DFT-r2SCAN predicts that ScMn₃Ge₂ [#194] has a ρλ along the worst axis of 19.9 ×10⁻¹⁶ Ω m² and a current spin polarization of 13 %.
r²SCAN shifted to the HSE06 gap gives CaSeO₄ (calcium selenate) [#64] a zero-frequency electronic refractive index of 1.71, an electronic part of the relative permittivity (εel) of 2.92, a refractive index n (λ = 589 nm) of 1.73, a Δn(λ → ∞) of 0.072, a Δn(589 nm) of 0.075 and an Abbe number (νd) of 57.
r²SCAN+rVV10 gives C₃₂H₁₆GeI₄N₈ [#2] an average Bader volume of Ge of 8.6 Å^3, an average Bader volume of C of 9.9 Å^3, an average Bader volume of N of 14.7 Å^3, an average Bader volume of H of 6.8 Å^3 and an average Bader volume of I of 48.5 Å^3.
r²SCAN+U shifted to the HSE06 gap predicts that Mn₃VO₆ [#36] has a zero-frequency electronic refractive index of 2.17, an electronic part of the relative permittivity (εel) of 4.72, a refractive index n (λ = 589 nm) of 2.27, a Δn(λ → ∞) of 0.123, a Δn(589 nm) of 0.139 and an Abbe number (νd) of 15.
DFT-HSE06 predicts that NbS₂ (niobium disulfide) [#187] has a calculated electronic band gap of 0.00 eV. When NbS2 (phase not stated) is measured, the band gap is 0 eV (a metal, no gap).
DFT-r2SCAN gives Ti₆CoBi₂ [#189] a G of 54.8 GPa, a Young's modulus E of 140 GPa, a Poisson's ratio σ of 0.28, a density of 7.69 g/cc, a modulus of hydrostatic compression of 106 GPa and a Ranganathan–Ostoja-Starzewski anisotropy index of 0.21.
DFT-r2SCAN gives ScCrPoO₆ [#163] a conduction-band effective mass parallel to the ab plane of 6.8 m0 and an electron m* (∥ c) of 8.9 m0.
DFT-r2SCAN predicts that Fe₄Co₈Ga₃Si [#166] has an electronic DOS at the Fermi energy of 0.23 per eV per atom.
r²SCAN+rVV10 predicts that Cs3Nd2ScTe6 [C2/m] has a Sc–Te nearest-neighbor distance of 2.99 angstrom, a Nd–Te nearest-neighbor distance of 3.17 angstrom and a Cs–Te nearest-neighbor distance of 3.74 angstrom.
r²SCAN+U predicts that NiV₁₁O₁₈ [#1] has a Vzz(Ni) of 0.73 ×10²¹ V/m², an electric field gradient asymmetry η at the nickel nucleus of 0.65, a magnitude of CQ(Ni) of 2.86 MHz and a highest ν_NQR(Ni) of 1.53 MHz.
r²SCAN shifted to the HSE06 gap gives NaCrPuO₆ [#14] a threshold energy for direct absorption of 1 per micrometer of 2.99 eV, a calculated excess of the optical onset over the energy gap of 0.02 eV, a threshold energy for direct absorption of 10 per micrometer of 3.05 eV, an optical absorption coefficient for vertical transitions at a wavelength of 589 nm of 0.00 per μm and a theoretical maximum power conversion efficiency of a 0.5 μm thick solar cell from direct absorption of 4.2 %.
DFT-r2SCAN gives YTiGe₄ [#38] a calculated electronic band gap of 0.00 eV.
DFT-r2SCAN predicts that Co₃GeN [#63] has an average Bader volume of Co of 9.9 Å^3, an average Bader volume of Ge of 13.7 Å^3 and an average Bader volume of N of 8.0 Å^3.
DFT-r2SCAN predicts that Mg₆Ag₂Zn [#71] has an Ag 4d PDOS at EF (states/eV/Ag atom) of 0.023 and a Zn 3d PDOS at EF (states/eV/Zn atom) of 0.004.
r²SCAN+rVV10 predicts that HfCl2F2 [P2/c] has a CBM effective mass of 2.70 m0.
r²SCAN+rVV10 gives C₁₄H₁₂N₂O₄ [#2] a number of 2p electrons per carbon atom in filled states of 2.7, a VBM-referenced center of mass of the occupied C 2p partial DOS of -4.61 eV, a number of 1s electrons per hydrogen atom in filled states of 0.7, a VBM-referenced center of mass of the occupied H 1s partial DOS of -5.63 eV, a number of 2p electrons per oxygen atom in filled states of 4.7 and a VBM-referenced center of mass of the occupied O 2p partial DOS of -3.14 eV.